Simulation summary

| formula | space group | case | theory | remark | result | experiment |
|---|---|---|---|---|---|---|
| fcc iron | - | - | r2SCAN | not the ground state | DOS near E_F (about ±0.2 eV) 0.664 states/eV per atom; mean Fermi speed 4.962 10⁵ m/s; spin polarization P close to the Fermi level -65.02 %; largest local spin magnetic moment μ_spin 2.846 μB | ordered moment 0.7 μB (γ, for Fe, neutron diffraction) |
| L21 MnRh2Sn | - | - | PBE | - | DOS near E_F (about ±0.2 eV) 0.482 states/eV per atom; mean Fermi speed 4.235 10⁵ m/s; spin polarization P close to the Fermi level 13.06 %; largest local spin magnetic moment μ_spin 3.802 μB; Drude plasma energy ħω_p averaged over directions 4.464 eV; mean ρ_0 × λ over crystal directions 13.82 10⁻¹⁶ Ω m² | - |
| Al4 Mo1 Ti1 | No. 38 | (010) in-plane biaxial strain of +1% | RPBE | - | DOS near E_F (about ±0.2 eV) 0.644 states/eV per atom | - |
| ZrWN | Cm | on the lattice of TiWN | vdW-DF-C09 | - | DOS near E_F (about ±0.2 eV) 0.299 states/eV per atom | - |